Computed values

rVV10 run on Au2BrI in P42cm, sheet, 2 layers finished: hole mass (harmonic mean over directions) = 0.431 m_e
DFT (PBEsol) run on intermetallic RuCo2CuAl4(100) surface in I4/mmm, #139, d_slab = 9.8 Å finished: density of states within about 0.2 eV of the Fermi level = 0.552 states/eV per atom, spin polarisation near the Fermi level = -3.78 %, largest spin moment on one atom = 0.673 μB
r2SCAN+D3(BJ) run on AlIn3Se10 in P1 finished: hole mass (harmonic mean over directions) = 1.279 m_e, energy of mixing from In2Se5 and Al2Se5 in the Cc structure = 7.874 meV/atom
r2SCAN meta-GGA run on hcp Fe, Sc(Fe) defect, 1-in-36 replacement finished: density of states within about 0.4 eV of the Fermi level = 0.976 states/eV per atom, spin polarisation near the Fermi level = -69.95 %, net spin moment of the cell = 96.29 μB, largest spin moment on one atom = 2.913 μB